Cu2HgSiTe3S (Cm) was studied in AMSET without the carriers' screening of phonons (r2SCAN's bands fitted to HSE06's, with spin-orbit coupling), where its n-type Seebeck coefficient S (10¹⁹ cm⁻³, 900 K, AMSET) equals -294 uV/K, its electron POP scattering rate at 900 K (undoped crystal) equals 86.6 per ps, its POP share of the total electron scattering rate at 900 K (pure crystal) equals 87 % and its electrical conductivity at an electron concentration of 10¹⁹ cm⁻³ and 900 K (AMSET) equals 104 S/cm.